[r2SCAN meta-GGA] PtCu6Zn [P4/mmm, #123]: electronic DOS in a window of about ±0.2 eV centered on the Fermi energy = 0.280 states/eV per atom
[r2SCAN meta-GGA] MoB2 [Pmmn, #59] (remark: without LO-TO splitting): top zone-centre optical mode = 762 cm^-1
[r2SCAN meta-GGA] Li2In2SeS3 [C2, #5]: E_form = -1.1 eV per atom
[r2SCAN meta-GGA] TaV2SiC4 [P3m1, #156], -2% biaxial strain in the (10-10) plane: c = 10.47 angstrom, mass per unit volume = 6.492 g/cm^3, average distance from each atom to its closest neighbor = 1.928 angstrom, minimum distance from C to its nearest neighbors = 1.898 angstrom, longest C–X distance (X = first-shell neighbor) = 2.055 angstrom, perpendicular strain ε⊥ along the (10-10) normal = 1.681 %
[WC] NaLi2Zr3Rh3Sn3 [Imm2, #44]: computed energy band gap = 1.3 eV
[evGW0@r2SCAN] Al5PAsSb3 [Imm2, #44], at 3 GPa: computed energy band gap = 1.7 eV
[PET-OMat-S (machine-learned potential)] W [Pm-3n], +1.5% biaxial strain in the (001) plane, other dimensions held: lowest zone-centre optic mode frequency (negative when imaginary) = 93.85 cm^-1
[MACE-MPA-0 (machine-learned potential)] NaZnP [P63/mmc]: E_form = -0.4 eV per atom